Q: What does r²SCAN+rVV10 give for the reaction O-[C3H9Si]* + Y(MeCp)3 → O-Y(MeCp)2* + [C3H9Si]MeCp (Y(MeCp)3 = tris(methylcyclopentadienyl)yttrium) at a full inhibitor layer of (dimethylamino)trimethylsilane (bound by SiMe3(NMe2) + H* → SiC3H9* + C2H7N; 2.5 per nm²), less one molecule per cell, on amorphous HfO₂ surface with an OH density of 6.7 nm⁻² (A = 1.19 nm² per cell) (remark: a spectator ligand has slipped on or left its metal; one patch of a glass that a learned potential made)?
A: The reacting Si-C distance at the transition state is 2.12 Å, the reacting Y-O distance at the transition state is 2.29 Å, the reacting Si-O distance at the transition state is 2.11 Å, the d(Y–C)_TS, shortest of 5 reacting pairs is 2.72 Å and the d(Y–C)_TS, longest of 5 reacting pairs is 2.95 Å.